First-principles data

Crystal	System	Method	Remark	Result
dissociation of adsorbed SiF(CH3)2 into adsorbed Si(CH3)2 and F on Ru(0001)	-	harmonic transition-state theory on RPBE//rev-vdW-DF2	-	log10 of the forward rate constant in s⁻¹ (200 °C) 3.2; log10 of the forward rate constant in s⁻¹ (300 °C) 4.9; log10 of the forward rate constant in s⁻¹ (400 °C) 6.1; log10 of the backward rate constant in s⁻¹ (300 °C, per site at unit coverages) 9.9
*HCOOH → *CHOH + *O on Mo(110) predosed with oxygen to 6.2 atoms nm⁻²	1.12 nm² of surface per periodic cell	harmonic transition-state theory on RPBE//rev-vdW-DF2	the layer rearranges into a higher form than its reference, and a lower one may exist; the barrier may be too high, as the path starts above the reactants' lowest state	log10 of the forward rate constant in s⁻¹ (200 °C) 10.4; log10 of the forward rate constant in s⁻¹ (300 °C) 10.9; log10 of the forward rate constant in s⁻¹ (400 °C) 11.3